Crystal & Space group & Theory & Result \\
\hline
MgIn2GeN4 & I-42m & DFT (r2SCAN) & EFG tensor eigenvalue V$_{zz}$ for Mg 2.01 ×10²¹ V/m²; electric field gradient asymmetry η at the magnesium nucleus 0.00; unsigned quadrupole coupling constant (QCC) of Mg 9.68 MHz; Mg NQR frequency ν$_{NQR}$ (highest line) 2.90 MHz; EFG tensor eigenvalue V$_{zz}$ for In -2.91 ×10²¹ V/m²; electric field gradient asymmetry η at the indium nucleus 0.00 \\
NbNi$_{2}$Zn & Fm$\bar{3}$m & DFT (r2SCAN) & reflectivity (450 nm) 51 %; reflectivity (550 nm) 53 %; reflectivity (633 nm) 56 %; reflectivity (650 nm) 55 % \\